1. Ge at the Σ3 (112)[1-10] symmetric tilt grain boundary in bcc W, one solute atom per 0.74 nm²: DFT-PBEsol (remark: the same calculation in r2SCAN missed its lab check) segregation energy at the most stable site, relative to a substitutional site in bulk W (negative = favorable segregation) -0.42 eV